amorphous InGaZnO4 of low density (5.53 g/cm³), O atom (neighbours Zn at 1.87 Å (which has 4 O), In at 2.06 Å (5 O), In at 2.13 Å (6 O)), defect-free, quenched sample 2, 1 eV broadening, energy scale calibrated to ZnO's measured peak by LAK with a full core hole on r2SCAN geometries (remark: not checked against measurements; a learned potential made the glass) -> O K-edge absorption intensity at the top of peak 1 of 2 (as a cross section) 0.93 Mb, σ_peak (O K-edge, 2nd of 2 peaks) 0.71 Mb
hydrolytic Si-O cleavage of SiF₃-OB(OH)₂ (a cluster representing borosilicate glass) by liquid water, 3 additional explicit water molecules, pure water, associative mechanism by DLPNO-CCSD(T)/CBS//B3LYP-D4 plus ωB97M-V/SMD solvation (remark: this method missed its lab check) -> G(reactant complex) − G(separated reactants) at 25 °C 13.4 kJ/mol, relative Gibbs energy of TS1 (Si-O formation, 25 °C, separated reactants taken as zero) 34.8 kJ/mol, relative Gibbs energy of intermediate 1 (adduct, 25 °C, separated reactants = 0) 15.2 kJ/mol, ΔG of the second intermediate vs. separated reactants (adduct, 25 °C) 17.2 kJ/mol, Gibbs energy ΔG of transition state 3 (hydrogen transfer step) with respect to infinitely separated reactants at 25 °C 31.2 kJ/mol, free energy of adduct intermediate IM3 with respect to the isolated reactants at 25 °C 24.3 kJ/mol